| Formula | System | Functional | Mean outward relaxation of the nearest neighbours around the defect [Å] | Maximum atomic displacement in the host lattice [Å] |
|---|---|---|---|---|
| romarchite (tin(II) oxide) | neutral tin vacancy (VSn), under +0.5% of biaxial strain in the (001) plane, 32-atom cell | PBE+D3(BJ) | 0.193 | 0.194 |